K2Sc2NpS6 (space group C2/m) / r²SCAN+rVV10 / 3p-projected electron count per S site in the occupied bands: 4.8 / centre of gravity of the occupied S 3p states with respect to the top of the valence band: -2.05 eV